Q: What does r²SCAN give for the (110) surface of TaCuZn2 (P4mm) (4.0 Å film)?
A: The average nearest-neighbor distance ⟨dNN⟩ is 2.560 Å, the distance between the top and bottom atomic planes of the slab is 2.694 Å and the minimum interatomic distance is 2.497 Å.

Q: What does r²SCAN give for Au substituting for Pt in CaLaPt4 (F-43m) (1 in 16)?
A: The substitution energy is 0.6 eV.

Task: estimate the PBEsol result for the (001) surface of MgAu6Zn5 (Immm) (19.7 Å film).
Answer: density of electronic states g(E) within roughly 0.2 eV on either side of the Fermi level 0.271 states/eV per atom

Q: What does HSE06 give for ZrTiFe2 (P4/mmm) (remark: doubtful: it includes the strain energy of another functional's geometry)?
A: The formation energy is 0.2 eV/atom.

Task: estimate the r²SCAN result for a Pd_Ga^× center (4-fold site) in Y2Pd4Ga3Ge (P-4m2) (cell size N_atoms = 30).
Answer: density of electronic states g(E) within roughly 0.4 eV on either side of the Fermi level 0.512 states/eV per atom

Q: What does PET-OMAD-S (machine-learned potential) give for Sc2PdAg (Fm-3m)?
A: The polycrystalline longitudinal elastic wave velocity vl is 4.617 km s⁻¹, the isotropic aggregate VS is 2.243 km s⁻¹ and the θD from elastic constants is 284.9 K.

Q: What does HSE06 give for a Sc3SiSe2(0 1 0) slab (C2/c) (film 11.4 angstroms in thickness)?
A: The E_vac − EF is 3.7 eV.

Q: What does PBEsol give for a CsCaSbBr6(11-20) slab (P312) (film 14.7 angstroms in thickness)?
A: The calculated minimum direct band gap is 2.914 eV.